Calculated properties

According to DFT-PBEsol, Cu segregant at the coincidence interface between Ir(111) and β-Si3N4(0001) (solute coverage 1 atom per 1.60 nm², 25:3 coincidence cell, 30° rotation, Si3N4 strained 3.2% and 3.2%) (remark: the same calculation in r2SCAN missed its lab check; an idealized interface, with no sites tried inside the Si3N4; includes a transfer of charge that parted faces wouldn't have) has a Rice-Wang change in the work of separation per solute atom (negative if embrittling) (solute on the Si3N4 fracture surface) of 1.06 eV. At the RPBE level, S substituting for Si at the coincidence interface of tetragonal MoSi2(110) with bcc Ta(110) (1 solute per 1.06 nm², 3:7 surface unit cell match, twist angle 24.7°, Ta strain 1.4% and -3.1%) (remark: the same calculation in r2SCAN missed its lab check; an idealized interface, with no sites tried inside the Ta; the conductor would break within itself first) shows a Rice-Wang change in the work of separation per solute atom (negative if embrittling) (solute on the MoSi2 fracture surface) of -1.50 eV. According to DFT-PBEsol, interstitial N at the coincidence interface of Al-terminated θ-CuAl2(001) with TiN(001) (solute coverage 1 atom per 0.72 nm², 1:4 coincidence cell, 0° rotation, TiN strained 0.3% and 0.3%) (remark: the same calculation in r2SCAN missed its lab check; an idealized interface, with no sites tried inside the TiN) has a Rice-Wang change in the work of separation per solute atom (negative if embrittling) (solute on the TiN fracture surface) of 2.22 eV. According to DFT-r2SCAN, S at a Sc site of the [1-10] Σ3 (112) symmetric tilt grain boundary in ordered L1_2 Al3Sc (one segregated atom for every 1.64 nm² of boundary) (remark: not checked against measurements; the host has moments that may be an artifact; the cut leaves faces that lie above the crystal's plain ones) has a Rice-Wang change in the work of separation per solute atom (negative if embrittling) (solute at its most stable site on either fracture surface) of -1.78 eV, a change in the work of separation per area (solute at its most stable site on either fracture surface) of -0.17 J/m² and a free-surface segregation energy from a substitutional site in bulk Al3Sc (negative if bound) (solute at its most stable site on either fracture surface) of -3.76 eV. According to DFT-r2SCAN, Si impurity at the Σ7 (21-30)[0001] symmetric tilt grain boundary in hexagonal close-packed Ru (one segregated atom for every 0.61 nm² of boundary) (remark: only its sign was checked against measurements; the host has moments that may be an artifact) has a Rice-Wang change in the work of separation per solute atom (negative if embrittling) (solute at its most stable site on either fracture surface) of -0.55 eV and a change in the work of separation per area (solute at its most stable site on either fracture surface) of -0.14 J/m². At the DFT-r2SCAN level, Ru at the coincidence interface of Cu(111) with Ta-terminated WC-type TaN(0001) (one solute atom per 0.66 nm², matched at 4:3 surface cells, rotated by 30°, TaN strained by -0.6% and -0.6%) (remark: this method missed its lab check; an idealized interface, with no sites tried inside the TaN; the host has moments that may be an artifact; the conductor would break within itself first) shows a Rice-Wang change in the work of separation per solute atom (negative if embrittling) (solute on the TaN fracture surface) of -0.39 eV and a change in the work of separation per area (solute on the TaN fracture surface) of -0.09 J/m². At the DFT-r2SCAN level, H interstitial segregant at the (114)[1-10] symmetrical tilt grain boundary in C11b-type WSi2 (one segregated atom for every 0.82 nm² of boundary) (remark: not checked against measurements) shows a Rice-Wang change in the work of separation per solute atom (negative if embrittling) (solute at its most stable site on either fracture surface) of -0.97 eV, a change in the work of separation per area (solute at its most stable site on either fracture surface) of -0.19 J/m² and a free-surface segregation energy from an interstitial site in bulk WSi2 (negative if bound) (solute at its most stable site on either fracture surface) of -2.01 eV. At the DFT-PBEsol level, interstitial C at the coincidence interface of Si-terminated NiSi2(111) with Ti-terminated TiN(111) (solute coverage 1 atom per 0.88 nm², 7:12 coincidence cell, 10.9° rotation, TiN strained -2.8% and -2.8%) (remark: the same calculation in r2SCAN missed its lab check; an idealized interface, with no sites tried inside the TiN; the conductor would break within itself first) shows a Rice-Wang change in the work of separation per solute atom (negative if embrittling) (solute on the NiSi2 fracture surface) of 1.03 eV. At the DFT-PBEsol level, F at the Rh Σ11 (113) symmetric tilt GB with [1-10] tilt axis (fcc) (one segregated atom for every 0.84 nm² of boundary) (remark: only its sign in r2SCAN was checked against measurements) shows a Rice-Wang change in the work of separation per solute atom (negative if embrittling) (solute at its most stable site on either fracture surface) of -3.73 eV. At the DFT-PBEsol level, K solute at the Σ7(321)[-111] STGB of fcc Au (one segregated atom for every 0.95 nm² of boundary) (remark: only its sign in r2SCAN was checked against measurements) shows a Rice-Wang change in the work of separation per solute atom (negative if embrittling) (solute left where the cleavage finds it) of -1.63 eV. At the DFT-r2SCAN level, Ag at the coincidence boundary between Cu (111) and hexagonal wurtzite AlN (0001) terminated by Al (solute coverage 1 atom per 0.72 nm², 13:9 coincidence cell, 13.9° rotation, AlN strained -2.2% and -2.2%) (remark: this method missed its lab check; an idealized interface, with no sites tried inside the AlN; the conductor would break within itself first) shows a Rice-Wang change in the work of separation per solute atom (negative if embrittling) (solute on the Cu fracture surface) of -0.31 eV and a change in the work of separation per area (solute on the Cu fracture surface) of -0.07 J/m². According to DFT-r2SCAN, Sn at the fcc Ir Σ5 (210)[001] symmetric tilt GB (one segregated atom for every 0.83 nm² of boundary) (remark: only its sign was checked against measurements; the fracture surfaces are metastable) has a Rice-Wang change in the work of separation per solute atom (negative if embrittling) (solute at its most stable site on either fracture surface) of -2.17 eV and a change in the work of separation per area (solute at its most stable site on either fracture surface) of -0.42 J/m². At the RPBE level, B substituting for Si at the (112)[1-10] Σ3 symmetric tilt grain boundary in fluorite-type CoSi2 (one segregated atom for every 1.04 nm² of boundary) (remark: not checked against measurements; the fracture surfaces are metastable) shows a Rice-Wang change in the work of separation per solute atom (negative if embrittling) (solute left where the cleavage finds it) of -0.09 eV. At the DFT-PBEsol level, Cl at the Σ3 (112)[1-10] symmetric tilt grain boundary in bcc Mo (one solute atom per 0.73 nm²) (remark: only its sign in r2SCAN was checked against measurements) shows a Rice-Wang change in the work of separation per solute atom (negative if embrittling) (solute left where the cleavage finds it) of -4.36 eV. At the DFT-PBEsol level, H at the Mo(110)/Si-terminated 3C-SiC(111) coincidence interface (solute coverage 1 atom per 0.84 nm², 6:5 coincidence cell, 19.5° rotation, SiC strained 2.3% and 0.2%) (remark: the same calculation in r2SCAN missed its lab check; an idealized interface, with no sites tried inside the SiC; includes a transfer of charge that parted faces wouldn't have) shows a Rice-Wang change in the work of separation per solute atom (negative if embrittling) (solute on the SiC fracture surface) of -1.24 eV. At the DFT-PBEsol level, Mg segregant at the Ti-terminated Cu(111)/TiN(111) coincidence interface (solute coverage 1 atom per 0.66 nm², 4:3 coincidence cell, 30° rotation, TiN strained -2.4% and -2.4%) (remark: the same calculation in r2SCAN missed its lab check; an idealized interface, with no sites tried inside the TiN; the conductor would break within itself first) shows a Rice-Wang change in the work of separation per solute atom (negative if embrittling) (solute on the TiN fracture surface) of -0.33 eV.